Calculations on two-step thermal ALD of TiSi2 on Si/Ti-terminated C54-TiSi2(131) (axes a < b < c) (Ti(N(CH3)2)4 pulse, then SiH4 pulse) (doses: 10 Pa for 2 s then 100 Pa for 10 s, with 5 s purges) with a mean-field microkinetic model on rev-vdW-DF2 (worse than guessing on published processes) (remark: this model missed its lab check; the model has no sink for the precursor's carbon, so any that stays limits growth; saturation is unsure, as dense layers rebuild the surface; no growth of TiSi2, with solid C favoured; that may be false, as this functional puts deposition too far uphill) yield a net Si growth per cycle (200 °C) of 0.00 atoms/nm², a net Ti growth per cycle (200 °C) of 0.00 atoms/nm², a net Si growth per cycle (300 °C) of 0.00 atoms/nm² and a net Ti growth per cycle (300 °C) of 0.00 atoms/nm².